Q: What does HSE06 hybrid DFT give for tetragonal La$_{2}$InO$_{2}$ (lanthanum indium oxide) in I4/mmm ((001) biaxial strain, ε = +0.8%)?
A: The calculated band gap is 0.00 eV.

Task: estimate the N12 result for tetragonal SrZnBiF (strontium zinc bismuth fluoride) in P4/nmm ((001) biaxial strain, ε = +1.5%).
Answer: calculated band gap 0.00 eV